Simulation summary

We ran r2SCAN+rVV10 on the etch step (*O)2SiF2 + NH3(g) → (*O)SiF2(NH2) + *OH (NH3 breaking the Si-O back bond) on α-quartz SiO₂(0001) with a silanol number of 9.7 OH/nm² (all geminal) (in-plane cell area of 1.44 nm²) and found that its bond length d_Si–N in the product for the bond formed in the reaction is 1.72 angstrom and its bond length d_O–H in the product for the bond formed in the reaction is 0.97 angstrom.
We ran r2SCAN meta-GGA on an O atom (bonded to 1 In and 3 Zn; 3.18 Å from the defect) at an O vacancy (charge +2; the missing O was bonded to 2 In and 2 Zn; nearest metals Zn at 1.9 Å, In at 2.2 Å, In at 2.3 Å, Zn at 2.6 Å and Ga at 3.2 Å) in amorphous oxide with a metal composition of In:Ga:Zn = 5:1:6 (remark: such values missed their lab check; a learned potential made the glass; the sign means little, as η is near 1) and found that its oxygen-17 quadrupolar coupling C_Q is 2.90 MHz and its quadrupole asymmetry parameter η is 0.98.
We ran RPBE//rev-vdW-DF2 on the reaction Ni(tmeda)Cl2* → Ni(CH3N(CH3)CH2CHN(CH3)CH3)Cl2* + H* on Ni-terminated δ-Ni2Si(100) (axes b < a < c) (tmeda: tetramethylethylenediamine) (remark: this method puts whole depositions too far uphill; may be bound too weakly, as this method favours another spin) and found that its ΔrE for separately adsorbed species is -0.22 eV.
When the gas-phase abstraction NbCl5 + H → NbCl4 + HCl is calculated with ωB97X-D3(BJ), the length of the first reactant's niobium–chlorine bond undergoing reaction is 2.30 angstrom, the Mayer bond order of the reacting Nb-Cl bond in the first reactant is 1.13 and the Hirshfeld charge of Nb in the first reactant is 0.74 e.
When an In atom (bonded to 5 O; 2.44 Å from the defect) at an O vacancy holding one H (charge +1; as H on metal; the missing O was bonded to 2 In and 1 Ga; nearest metals Ga at 1.8 Å, In at 2.3 Å, In at 2.4 Å, Ga at 3.3 Å and In at 3.4 Å) in low-density a-InGaZnO₄ model with ρ = 5.24 g·cm⁻³ is calculated with LAK on r2SCAN geometries (remark: such values missed their lab check, which had only other elements; a learned potential made the glass), the C_Q(¹¹⁵In) is 283 MHz.
We ran harmonic transition-state theory on optB88-vdW//rev-vdW-DF2 on the elementary step Al(CH₃)I₂* + * → AlI₂* + CH₃* on Al-terminated Al₃Ti(110) (remark: the same calculation in rev-vdW-DF2 missed its lab check on barriers) and found that its log10 of the forward rate constant in s⁻¹ at 200 °C is 8.8, its log10 of the forward rate constant in s⁻¹ at 300 °C is 9.3, its log10 of the forward rate constant in s⁻¹ at 400 °C is 9.7, its log10 of the reverse reaction rate per site in s⁻¹ at unit coverages and 300 °C is 10.9 and its log₁₀ of the surface reaction probability per collision from the gas phase at 300 °C is 0.0.
We ran r2SCAN-D4//PBE0-D3(BJ) on the gas-phase reaction Zr(MeCp)2Me(OMe) + HF → Zr(MeCp)2F(OMe) + CH4 (remark: not checked against measurements; the reactants first form a complex; the barrier from the reactants' complex may be much higher) and found that its single-step enthalpy barrier at 298 K from separated reactants is -16.5 kJ mol⁻¹.
When gaseous In(NMe3)⁻ (triplet, anion of: (trimethylamine)indium) is calculated with ωB97X-D3(BJ) (remark: more diffuse functions might bind the anion more; the ion is at best metastable), the Hirshfeld charge q(In) is -0.89 e, the Hirshfeld charge on the trimethylamine ligand is -0.10 e, the Hirshfeld atomic spin population of indium is 1.75 and the Hirshfeld spin population on the trimethylamine ligand is 0.25.
When one Kr atom in Si₄O₅N₂ in non-crystalline form (passing through a ring of 6 Si, 1 N and 5 O at one periodic cell's bottleneck, centred 1.96 Å from the nearest atom of the undisturbed structure, closest contact 2.61 Å between Kr of the gas and O of the glass) is calculated with r2SCAN+rVV10 (remark: not checked against measurements; a learned potential made the glass), the permeation activation energy EP (maximum along the most favorable pathway through the glass, measured from the free gas) is 3.03 eV, the activation energy for diffusion, from the most stable site to the top of the easiest path through the glass is 3.31 eV and the ΔE_ZPE for the barrier to permeation is 0.02 eV.
When cleavage of the SiHBrI–Cl bond in gas-phase SiHClBrI is calculated with CCSD(T)//ωB97X-D3(BJ) (remark: not checked against measurements), the ΔE_diss(0 K) is 4.53 eV.
We ran HISS on N_O + H near the a-Al₂O₃/bixbyite-In₂O₃(001) interface (7.2 Å away from interface 1, within the bixbyite In₂O₃) (remark: one site in one model; the passivant doesn't stay bonded at the defect; an unsure charge correction; the same calculation in HSE06 missed its lab check) and found that its charge-transition level (+4/0) above the valence band edge of bixbyite In₂O₃ is 1.74 eV.
We ran r2SCAN+rVV10 with PBEsol's Born charges and ε∞ on rutile TiO2 with 2 In for Ti and 1 W for Ti in 8 formula units (lowest arrangement found, stress-free, space group Imm2, the ideal rutile cell's axes a ≤ b, single domain at 0 K and fixed strain) (remark: this method missed its lab check; the cell is polar, so this may be a frozen ferroelectric's response; undoped rutile TiO2 comes out much too soft) and found that its b-axis relative permittivity between −1 and +1 MV/cm is 81.6, its P_ind along b (E = 1 MV/cm, stiffer sense) is 7.12 μC cm⁻², its stored energy density U under an electric field of 1 MV/cm in the less polarizable sense along b is 3.16 J/cm³, its ΔPb from 0 to 1 MV/cm (E ∥ b, softer sense) is 7.16 μC cm⁻² and its stored energy density at 1 MV/cm along the b axis for the softer field polarity is 3.19 J/cm³.